Relaxed structures from a DFT study of interstitial H near the interface of orthorhombic Hf0.5Zr0.5O2(100) on amorphous SiO2

They can include metastable forms and reference structures, such as a clean host or a free molecule. Learned potentials proposed many of the starting structures, and made any amorphous part.

A periodic cell (HHf25O174Si37Zr25, charge -1), relaxed in r2SCAN:
262
Lattice="11.3069 0 0 0.0483 11.343 0 0 0 25.8547" pbc="T T T"
O 11.203 10.281 0.012
O 6.737 1.079 0.142
O 2.865 6.037 0.187
O 4.919 7.666 0.216
O 7.249 8.83 0.237
O 9.304 1.897 0.294
O 0.32 6.78 0.346
O 4.879 4.133 0.422
O 2.462 10.941 0.39
Zr 9.118 4.131 0.947
Zr 2.43 1.856 0.963
Hf 1.087 4.984 0.974
Hf 3.55 9.305 1.057
Zr 11.304 8.623 1.168
Zr 6.832 10.697 1.241
Zr 4.64 5.861 1.292
Hf 10.473 0.616 1.43
Hf 5.916 2.788 1.36
Hf 8.237 7.409 1.389
O 8.801 10.729 1.718
O 4.265 1.609 1.801
O 10.913 3.695 1.849
O 6.596 6.209 1.855
O 1.857 8.461 1.913
O 7.694 3.33 2.439
O 5.33 10.095 2.393
O 0.934 1.094 2.482
O 2.024 3.418 2.49
O 9.923 7.934 2.549
O 8.899 5.62 2.584
O 6.504 1.022 2.732
O 3.22 5.592 2.679
O 4.168 7.924 2.655
O 11.043 10.241 2.679
O 5.298 4.024 3.025
O 0.713 6.128 2.96
O 7.492 8.674 2.965
O 3.021 10.732 3.043
O 9.786 1.614 3.112
Zr 4.614 0.521 3.617
Zr 0.265 2.855 3.63
Zr 7.062 5.123 3.647
Zr 2.43 7.338 3.626
Zr 9.275 9.703 3.709
Hf 7.954 1.821 4.015
Hf 3.432 4.082 4.028
Hf 10.309 6.311 4.014
Hf 5.656 8.598 3.953
Hf 1.261 10.891 3.983
O 3.5 1.987 4.471
O 10.332 4.248 4.524
O 5.821 6.537 4.468
O 1.246 8.8 4.51
O 8.093 11.102 4.519
O 0.51 1.286 5.048
O 5.072 10.34 5.028
O 7.302 3.565 5.07
O 2.755 5.819 5.14
O 9.576 8.099 5.053
O 8.472 5.837 5.221
O 6.181 1.303 5.324
O 1.682 3.558 5.253
O 3.943 8.089 5.258
O 10.715 10.39 5.27
O 4.689 4.258 5.729
O 0.181 6.524 5.731
O 6.966 8.812 5.673
O 2.472 11.083 5.727
O 9.169 2.018 5.764
Zr 2.314 1.805 6.297
Zr 9.114 4.091 6.301
Zr 4.58 6.354 6.285
Zr 0.08 8.638 6.273
Zr 6.861 10.896 6.283
Hf 10.374 0.637 6.614
Hf 8.129 7.431 6.589
Hf 3.657 9.684 6.61
Hf 5.871 2.885 6.662
Hf 1.37 5.14 6.668
O 6.439 6.231 7.107
O 1.935 8.556 7.132
O 4.149 1.741 7.188
O 10.956 3.975 7.174
O 8.69 10.829 7.167
O 0.833 1.132 7.615
O 9.897 7.958 7.647
O 7.633 3.44 7.731
O 3.156 5.659 7.711
O 5.41 10.24 7.654
O 8.789 5.695 7.85
O 11.045 10.221 7.83
O 4.287 7.985 7.859
O 6.547 1.162 7.965
O 2.001 3.396 7.952
O 7.519 8.564 8.324
O 9.774 1.752 8.431
O 5.247 3.95 8.429
O 0.758 6.265 8.358
O 3.07 10.818 8.381
Zr 6.947 5.231 8.922
Zr 2.512 7.443 8.889
Zr 9.224 9.742 8.888
Zr 4.76 0.655 8.962
Zr 0.184 2.892 8.964
Hf 10.215 6.431 9.191
Hf 1.224 10.832 9.152
Hf 7.939 1.942 9.349
Hf 5.706 8.713 9.284
Hf 3.43 4.054 9.357
O 1.2 8.77 9.648
O 5.691 6.618 9.678
O 10.311 4.361 9.833
O 3.53 1.975 9.995
O 8.276 11.283 9.954
O 0.631 1.22 10.127
O 9.615 8.165 10.242
O 5.17 10.472 10.243
O 2.724 5.837 10.273
O 7.312 3.717 10.424
O 8.416 5.99 10.412
O 10.712 10.392 10.371
O 3.895 8.224 10.541
O 6.188 1.474 10.602
O 1.606 3.554 10.647
O 7.034 8.954 10.933
O 4.674 4.319 11.047
O 11.308 6.55 11.039
O 2.24 10.832 11.126
O 9.162 2.209 11.159
Zr 2.183 1.559 11.527
Zr 9.052 4.292 11.516
Zr 4.452 6.424 11.457
Zr 0.147 8.679 11.462
Hf 10.02 0.423 11.685
Zr 6.773 10.969 11.651
Hf 8.249 7.575 11.848
Hf 1.236 5.272 11.875
Hf 5.918 3.059 12.101
O 6.389 6.412 12.148
O 1.848 8.222 12.284
Hf 3.357 9.528 12.326
O 10.871 3.989 12.544
O 0.277 1.483 12.634
O 8.491 11.096 12.587
O 3.493 0.927 12.94
O 3.02 5.803 12.855
O 9.9 8.202 12.9
O 8.777 5.825 13.008
O 11.005 10.337 12.963
O 6.114 1.263 13.095
O 5.213 10.363 13.056
O 7.447 3.83 13.246
O 4.613 7.767 13.186
O 1.904 3.256 13.289
Si 0.287 2.869 13.448
O 4.527 3.392 13.544
O 7.301 8.309 13.54
Si 6.107 7.269 13.569
Si 4.837 0.476 13.743
O 0.813 5.839 13.803
Si 10.357 9.29 14.042
Si 7.8 5.181 14.164
O 2.717 9.846 14.191
Si 3.183 3.475 14.4
Si 2.294 6.101 14.352
O 6.46 6.042 14.606
O 0.325 8.701 14.826
O 11.05 2.665 14.904
O 2.908 4.853 15.191
O 2.555 7.424 15.214
Si 1.89 8.91 15.206
O 9.234 9.631 15.151
O 4.829 0.61 15.354
O 2.907 2.284 15.461
O 8.661 5.04 15.511
O 0.427 0.295 16.033
Si 4.187 1.769 16.317
Si 11.101 1.76 16.251
O 5.122 3.115 16.398
O 9.492 7.384 16.49
O 9.557 1.524 16.66
Si 9.221 8.981 16.658
O 1.807 9.521 16.72
Si 9.375 5.795 16.774
O 10.768 5.018 17.035
O 7.567 3.116 17.208
Si 0.596 10.487 17.199
O 0.568 2.662 17.342
O 7.785 9.217 17.426
O 10.481 9.696 17.415
Si 6.085 3.606 17.61
O 3.856 1.276 17.805
Si 8.704 2.194 17.86
O 6.091 5.202 17.93
Si 11.093 3.85 18.134
O 8.612 5.599 18.173
O 0.946 11.285 18.563
O 7.991 1.014 18.693
O 9.742 3.117 18.709
O 5.648 2.797 18.92
Si 7.223 5.832 18.948
Si 7.04 8.971 18.887
O 7.199 7.412 19.222
O 5.435 9.183 19.193
Si 4.337 1.906 19.259
O 0.675 4.448 19.295
O 1.169 7.021 19.688
O 7.812 9.977 19.896
O 10.001 0.036 19.972
Si 8.414 0.112 19.965
O 3.216 2.717 20.023
Si 0.29 11.025 20.026
O 4.868 0.689 20.177
O 7.161 5.061 20.346
Si 1.24 5.52 20.342
O 0.447 9.454 20.257
O 3.016 8.835 20.37
Si 1.498 8.304 20.614
Si 4.621 8.895 20.598
O 2.787 5.343 20.745
O 0.888 0.548 21.209
O 7.968 0.863 21.297
O 4.858 4.039 21.252
O 5.131 7.538 21.322
Si 3.175 3.83 21.359
H 1.745 3.415 21.497
Si 6.31 4.516 21.626
O 0.25 5.551 21.648
Si 4.689 0.279 21.729
O 4.949 10.027 21.715
O 7.181 3.269 22.197
O 1.133 7.949 22.162
O 3.24 0.643 22.288
Si 7.227 1.69 22.436
Si 1.67 0.752 22.593
O 5.77 1.033 22.664
O 6.279 5.704 22.75
Si 0.469 6.618 22.834
Si 5.373 7.032 22.842
O 3.324 3.801 23.118
O 1.337 2.132 23.351
O 3.995 6.802 23.634
O 10.396 6.766 23.674
O 6.168 8.17 23.73
O 1.316 10.926 23.674
O 8.13 1.473 23.777
O 1.561 6.197 23.935
Si 2.524 2.922 24.175
Si 2.773 6.971 24.687
O 3.339 1.791 25.015
O 2.581 8.495 25.216
Si 5.872 8.666 25.221
Si 7.934 1.929 25.28
Si 10.19 6.45 25.262
Si 1.167 11.115 25.255
O 10.684 4.799 25.534
O 1.875 3.593 25.583
O 5.207 10.1 25.607
O 7.435 3.425 25.661
O 0.598 1.225 25.813
O 8.641 5.91 25.817
O 9.684 8.004 25.845

A periodic cell (HHf25O174Si37Zr25, charge -1), relaxed in r2SCAN:
262
Lattice="11.3069 0 0 0.0483 11.343 0 0 0 25.8547" pbc="T T T"
O 11.162 10.325 0.007
O 6.719 1.127 0.083
O 2.858 6.049 0.149
O 9.271 1.915 0.237
O 4.91 7.711 0.226
O 0.317 6.804 0.309
O 7.235 8.886 0.273
O 4.858 4.151 0.397
O 2.419 10.959 0.37
Zr 2.422 1.871 0.943
Zr 9.099 4.137 0.9
Hf 1.073 4.989 0.899
Zr 11.29 8.651 1.147
Hf 3.533 9.343 1.062
Zr 6.819 10.781 1.22
Hf 5.927 2.81 1.312
Zr 4.634 5.88 1.27
Hf 10.437 0.66 1.393
Hf 8.229 7.431 1.377
O 8.779 10.766 1.715
O 4.26 1.617 1.764
O 10.911 3.698 1.792
O 6.587 6.226 1.829
O 1.84 8.475 1.888
O 0.92 1.121 2.442
O 2.027 3.447 2.429
O 7.69 3.357 2.411
O 5.35 10.123 2.402
O 9.926 7.955 2.529
O 8.892 5.641 2.563
O 6.494 1.068 2.708
O 3.229 5.622 2.666
O 4.148 7.966 2.657
O 11.025 10.271 2.66
O 0.704 6.131 2.929
O 5.294 4.042 2.999
O 7.502 8.648 2.993
O 3.011 10.754 3.007
O 9.774 1.649 3.089
Zr 4.608 0.541 3.597
Zr 0.259 2.882 3.592
Zr 7.055 5.144 3.624
Zr 2.413 7.352 3.609
Zr 9.261 9.72 3.696
Hf 5.653 8.618 3.946
Hf 7.946 1.847 3.999
Hf 3.433 4.103 4.003
Hf 10.303 6.324 3.988
Hf 1.246 10.913 3.955
O 3.484 2.005 4.441
O 10.321 4.26 4.498
O 5.811 6.552 4.456
O 1.236 8.823 4.49
O 8.078 11.125 4.504
O 0.499 1.308 5.015
O 9.57 8.116 5.04
O 5.056 10.364 5.021
O 7.292 3.585 5.05
O 2.748 5.835 5.122
O 1.674 3.578 5.226
O 8.467 5.854 5.211
O 6.17 1.323 5.314
O 3.938 8.106 5.257
O 10.705 10.409 5.257
O 4.677 4.271 5.712
O 0.179 6.54 5.707
O 6.952 8.834 5.677
O 2.46 11.1 5.705
O 9.157 2.035 5.75
Zr 2.3 1.821 6.273
Zr 9.101 4.107 6.287
Zr 4.569 6.37 6.273
Zr 0.069 8.653 6.256
Zr 6.845 10.914 6.275
Hf 10.36 0.653 6.597
Hf 8.119 7.445 6.578
Hf 3.643 9.701 6.6
Hf 5.854 2.901 6.653
Hf 1.36 5.155 6.65
O 6.427 6.246 7.101
O 1.921 8.573 7.123
O 4.132 1.755 7.175
O 10.942 3.991 7.159
O 8.673 10.85 7.161
O 0.816 1.149 7.591
O 9.885 7.972 7.635
O 5.396 10.256 7.65
O 7.618 3.453 7.717
O 3.141 5.675 7.696
O 8.774 5.708 7.845
O 11.03 10.236 7.82
O 1.985 3.411 7.944
O 4.273 8.002 7.86
O 6.524 1.179 7.973
O 0.743 6.28 8.342
O 7.506 8.579 8.325
O 9.757 1.769 8.423
O 5.229 3.967 8.422
O 3.054 10.836 8.372
Zr 6.932 5.24 8.915
Zr 2.499 7.451 8.88
Zr 9.21 9.757 8.881
Zr 4.738 0.664 8.96
Zr 0.167 2.904 8.953
Hf 1.208 10.844 9.141
Hf 10.202 6.441 9.182
Hf 5.694 8.725 9.285
Hf 7.924 1.949 9.351
Hf 3.413 4.062 9.354
O 1.192 8.784 9.643
O 5.681 6.629 9.68
O 10.299 4.372 9.832
O 3.518 1.986 9.996
O 8.272 11.294 9.968
O 0.627 1.232 10.107
O 9.595 8.174 10.233
O 5.152 10.484 10.247
O 2.709 5.844 10.264
O 7.291 3.722 10.416
O 8.402 5.996 10.414
O 10.701 10.405 10.364
O 3.879 8.23 10.548
O 6.178 1.476 10.635
O 1.591 3.561 10.653
O 7.012 8.965 10.945
O 11.299 6.559 11.026
O 4.652 4.321 11.051
O 2.237 10.846 11.129
O 9.151 2.222 11.153
Zr 0.127 8.688 11.447
Zr 2.16 1.569 11.529
Zr 9.028 4.297 11.516
Zr 4.436 6.428 11.456
Hf 9.98 0.426 11.679
Zr 6.727 10.977 11.687
Hf 8.228 7.576 11.846
Hf 1.209 5.276 11.879
Hf 5.888 3.06 12.115
O 6.372 6.402 12.156
O 1.82 8.238 12.293
Hf 3.332 9.528 12.331
O 0.253 1.491 12.617
O 10.841 3.997 12.558
O 8.452 11.129 12.603
O 2.99 5.822 12.848
O 9.892 8.185 12.883
O 3.449 0.977 12.977
O 8.759 5.821 13.029
O 10.963 10.336 12.954
O 5.16 10.389 13.092
O 6.057 1.279 13.151
O 7.426 3.823 13.238
O 4.601 7.765 13.193
O 1.857 3.277 13.32
Si 0.242 2.862 13.459
O 7.279 8.312 13.533
O 4.508 3.435 13.567
Si 6.095 7.262 13.576
Si 4.773 0.498 13.799
O 0.787 5.868 13.803
Si 10.338 9.274 14.029
Si 7.785 5.159 14.176
O 2.692 9.871 14.199
Si 2.269 6.139 14.346
Si 3.153 3.521 14.403
O 6.463 6.044 14.622
O 0.309 8.713 14.824
O 10.946 2.611 14.892
O 9.195 9.556 15.129
O 2.893 4.902 15.192
O 2.537 7.455 15.218
Si 1.868 8.94 15.22
O 4.719 0.618 15.423
O 2.886 2.366 15.495
O 8.625 4.931 15.532
O 0.363 0.247 15.973
Si 11.055 1.714 16.246
Si 4.098 1.794 16.395
O 9.499 7.279 16.461
O 5.164 3.016 16.581
Si 9.196 8.876 16.621
O 1.763 9.54 16.741
O 9.557 1.449 16.779
Si 9.373 5.696 16.775
O 10.779 4.942 17.051
Si 0.501 10.471 17.178
O 0.591 2.62 17.287
O 7.752 9.059 17.364
O 10.429 9.619 17.389
O 7.572 2.87 17.538
O 3.565 1.405 17.875
Si 6.093 3.382 17.865
Si 8.798 2.006 18.104
Si 11.135 3.774 18.139
O 6.12 4.954 18.246
O 8.639 5.475 18.181
O 0.662 0.028 18.511
O 9.858 3.019 18.819
Si 7.152 8.812 18.882
O 8.252 0.784 18.985
O 5.541 2.536 19.116
Si 7.33 5.671 19.089
O 7.171 7.249 19.207
O 5.592 9.181 19.23
O 0.762 4.365 19.291
Si 4.142 1.774 19.372
O 1.416 6.921 19.67
O 8.152 9.623 19.838
O 0.662 9.366 19.993
Si 0.376 10.94 20.043
O 4.398 0.387 20.112
Si 8.587 11.129 20.258
O 3.29 2.688 20.423
Si 1.233 5.461 20.353
O 3.176 8.811 20.425
O 10.18 11.194 20.475
O 7.514 5.027 20.551
Si 1.661 8.261 20.553
Si 4.786 8.909 20.635
O 2.665 5.113 20.971
O 1.245 0.397 21.09
H 8.233 2.313 21.063
O 5.123 4.424 21.205
O 5.236 7.526 21.349
Si 3.633 3.929 21.449
O 7.783 0.149 21.595
O 0.202 5.583 21.607
Si 4.752 0.24 21.705
O 5.183 10.016 21.748
Si 6.596 4.632 21.852
O 1.136 7.974 22.072
O 5.773 1.36 22.2
Si 7.424 1.742 22.18
O 3.395 0.423 22.549
Si 1.815 0.65 22.568
O 7.095 3.38 22.666
Si 0.47 6.665 22.79
O 6.483 5.88 22.894
Si 5.459 7.113 22.894
O 1.469 2.136 23.131
O 3.43 3.718 23.055
O 4.059 6.792 23.636
O 10.415 6.819 23.649
O 8.144 1.437 23.689
O 1.242 10.946 23.658
O 6.159 8.307 23.761
O 1.599 6.238 23.856
Si 2.554 2.877 24.121
Si 2.8 6.997 24.655
O 3.343 1.778 24.994
Si 7.915 1.96 25.154
Si 10.183 6.481 25.234
O 2.599 8.516 25.184
Si 1.124 11.146 25.238
Si 5.858 8.738 25.259
O 1.874 3.614 25.463
O 10.677 4.824 25.481
O 7.43 3.451 25.629
O 5.179 10.161 25.642
O 0.586 1.274 25.763
O 8.641 5.937 25.795
O 9.673 8.031 25.825

A periodic cell (HHf25O174Si37Zr25, net moment 1 μB), relaxed in r2SCAN:
262
Lattice="11.3069 0 0 0.0483 11.343 0 0 0 25.8547" pbc="T T T"
O 11.175 10.279 0.034
O 6.723 1.071 0.161
O 2.868 6.013 0.156
O 4.931 7.66 0.229
O 9.3 1.88 0.278
O 0.337 6.779 0.309
O 7.257 8.845 0.263
O 4.872 4.119 0.401
O 2.435 10.925 0.369
Zr 9.11 4.12 0.942
Hf 1.088 4.974 0.942
Zr 2.418 1.845 0.954
Hf 3.547 9.31 1.067
Zr 11.293 8.608 1.181
Zr 4.64 5.845 1.292
Zr 6.832 10.7 1.278
Hf 10.462 0.616 1.438
Hf 5.906 2.781 1.359
Hf 8.23 7.399 1.397
O 8.797 10.743 1.741
O 4.251 1.594 1.777
O 10.915 3.683 1.82
O 6.593 6.199 1.85
O 1.857 8.445 1.882
O 7.688 3.322 2.425
O 2.027 3.416 2.439
O 5.32 10.086 2.408
O 0.938 1.092 2.461
O 8.897 5.612 2.579
O 9.915 7.929 2.553
O 6.482 1.026 2.747
O 3.209 5.589 2.664
O 4.158 7.921 2.661
O 11.039 10.238 2.685
O 0.702 6.122 2.929
O 5.29 4.03 3.004
O 7.488 8.674 2.967
O 3.01 10.724 3.019
O 9.786 1.623 3.11
Zr 4.598 0.512 3.623
Zr 0.264 2.859 3.619
Zr 7.062 5.12 3.649
Zr 2.423 7.332 3.623
Zr 9.272 9.7 3.723
Hf 7.949 1.819 4.022
Hf 3.431 4.084 4.022
Hf 10.309 6.304 4.013
Hf 5.652 8.594 3.963
Hf 1.258 10.889 3.983
O 3.494 1.992 4.452
O 10.331 4.244 4.511
O 5.822 6.534 4.464
O 1.245 8.8 4.497
O 8.093 11.105 4.522
O 0.51 1.289 5.034
O 5.068 10.343 5.033
O 7.298 3.563 5.062
O 2.757 5.819 5.129
O 9.576 8.096 5.055
O 1.681 3.562 5.234
O 8.473 5.835 5.219
O 6.184 1.302 5.338
O 3.946 8.088 5.265
O 10.718 10.39 5.274
O 4.687 4.256 5.718
O 0.19 6.525 5.715
O 6.966 8.815 5.674
O 2.481 11.087 5.714
O 9.168 2.021 5.761
Zr 2.312 1.809 6.292
Zr 9.112 4.09 6.304
Zr 4.58 6.353 6.289
Zr 0.081 8.637 6.276
Zr 6.859 10.896 6.293
Hf 10.371 0.641 6.615
Hf 8.129 7.433 6.593
Hf 3.658 9.687 6.617
Hf 5.865 2.886 6.669
Hf 1.371 5.142 6.664
O 6.437 6.236 7.107
O 1.935 8.564 7.129
O 4.145 1.743 7.185
O 10.956 3.98 7.165
O 8.687 10.839 7.172
O 0.832 1.137 7.605
O 9.898 7.963 7.646
O 7.632 3.442 7.729
O 3.154 5.665 7.705
O 5.411 10.243 7.665
O 8.787 5.699 7.848
O 11.044 10.226 7.833
O 2.001 3.401 7.944
O 4.287 7.99 7.87
O 6.538 1.169 7.988
O 0.759 6.275 8.347
O 7.519 8.572 8.329
O 9.772 1.76 8.43
O 5.245 3.961 8.429
O 3.07 10.825 8.379
Zr 6.948 5.233 8.923
Zr 2.514 7.447 8.89
Zr 9.223 9.753 8.895
Zr 4.755 0.653 8.973
Zr 0.183 2.899 8.962
Hf 10.216 6.439 9.187
Hf 1.224 10.841 9.151
Hf 5.709 8.72 9.298
Hf 7.939 1.944 9.363
Hf 3.429 4.057 9.359
O 5.701 6.623 9.689
O 1.214 8.783 9.653
O 10.308 4.372 9.822
O 3.535 1.983 9.992
O 8.288 11.292 9.975
O 0.639 1.228 10.119
O 9.613 8.174 10.241
O 2.734 5.843 10.271
O 5.164 10.478 10.266
O 7.306 3.721 10.427
O 8.417 5.998 10.413
O 10.719 10.401 10.373
O 6.194 1.474 10.647
O 1.607 3.565 10.636
O 3.899 8.224 10.556
O 7.032 8.967 10.947
O 11.319 6.567 11.024
O 4.665 4.313 11.063
O 2.266 10.849 11.134
O 9.173 2.226 11.157
Zr 2.191 1.568 11.526
Zr 9.05 4.303 11.511
Zr 4.464 6.423 11.465
Zr 0.148 8.688 11.457
Hf 10.01 0.434 11.682
Zr 6.754 10.979 11.697
Hf 8.25 7.582 11.848
Hf 1.244 5.292 11.866
Hf 5.916 3.066 12.13
O 6.398 6.404 12.168
O 1.843 8.243 12.301
Hf 3.366 9.527 12.328
O 10.88 4.017 12.516
O 0.285 1.502 12.621
O 8.483 11.129 12.605
O 3.017 5.833 12.856
O 9.905 8.209 12.894
O 3.488 1.006 12.977
O 8.793 5.834 13.017
O 10.995 10.355 12.961
O 5.182 10.404 13.108
O 6.1 1.288 13.162
O 4.628 7.773 13.199
O 1.91 3.299 13.275
O 7.461 3.836 13.251
Si 0.295 2.897 13.414
O 7.304 8.322 13.538
O 4.549 3.446 13.596
Si 6.121 7.272 13.583
Si 4.807 0.519 13.802
O 0.803 5.876 13.791
Si 10.349 9.304 14.031
Si 7.824 5.18 14.17
O 2.71 9.883 14.191
Si 2.28 6.145 14.345
Si 3.174 3.53 14.398
O 6.501 6.057 14.633
O 0.312 8.736 14.839
O 11.047 2.713 14.868
O 9.208 9.616 15.134
O 2.893 4.904 15.195
O 2.542 7.463 15.218
Si 1.882 8.951 15.204
O 4.76 0.669 15.429
O 2.87 2.362 15.482
O 8.694 4.994 15.517
O 0.385 0.299 15.96
Si 11.096 1.779 16.185
Si 4.098 1.829 16.384
O 9.494 7.364 16.489
O 9.548 1.582 16.591
O 5.072 3.134 16.564
Si 9.208 8.963 16.633
O 1.788 9.569 16.722
Si 9.416 5.772 16.756
O 10.83 5.033 17.053
Si 0.543 10.515 17.149
O 0.604 2.652 17.277
O 7.517 3.016 17.342
O 7.78 9.192 17.417
O 10.448 9.701 17.395
Si 6.062 3.529 17.784
O 3.643 1.391 17.885
Si 8.748 2.14 17.876
Si 11.143 3.819 18.098
O 6.122 5.099 18.202
O 8.659 5.529 18.152
O 0.756 0.038 18.498
O 8.189 0.857 18.672
O 9.811 3.073 18.686
Si 7.085 8.922 18.885
Si 7.353 5.797 19.032
O 5.561 2.68 19.064
O 7.312 7.378 19.235
O 5.477 9.075 19.196
O 0.725 4.332 19.318
Si 4.227 1.818 19.357
O 1.327 6.901 19.687
O 7.822 9.918 19.925
Si 8.482 0.018 20.015
H 7.911 2.977 19.958
O 0.632 9.381 20.022
Si 0.34 10.951 19.987
O 4.65 0.49 20.148
O 10.095 11.191 20.228
O 3.296 2.654 20.408
Si 1.2 5.435 20.366
O 7.487 5.152 20.504
O 3.126 8.718 20.464
Si 1.586 8.234 20.575
Si 4.734 8.794 20.633
O 2.662 5.101 20.938
O 1.054 0.443 21.121
O 5.109 4.341 21.204
O 7.95 0.86 21.265
Si 3.592 3.901 21.439
O 5.252 7.438 21.36
O 0.2 5.523 21.645
Si 4.69 0.15 21.736
Si 6.591 4.626 21.74
O 5.121 9.934 21.726
O 1.054 7.952 22.086
O 7.247 3.264 22.295
O 3.277 0.374 22.427
Si 7.234 1.661 22.435
O 5.728 1.094 22.539
Si 1.708 0.649 22.569
Si 0.45 6.624 22.817
O 6.473 5.746 22.904
Si 5.47 7.023 22.915
O 3.402 3.675 23.039
O 1.42 2.136 23.144
O 4.072 6.711 23.645
O 10.395 6.765 23.67
O 1.2 10.93 23.671
O 8.082 1.377 23.789
O 6.184 8.219 23.764
O 1.608 6.216 23.852
Si 2.525 2.854 24.134
Si 2.812 6.957 24.666
O 3.319 1.736 24.971
O 2.638 8.485 25.168
Si 7.921 1.901 25.284
Si 10.188 6.444 25.263
Si 5.876 8.685 25.262
Si 1.126 11.108 25.261
O 1.875 3.59 25.482
O 10.683 4.795 25.516
O 7.433 3.407 25.634
O 5.203 10.112 25.636
O 0.586 1.236 25.784
O 8.639 5.9 25.812
O 9.681 7.991 25.85
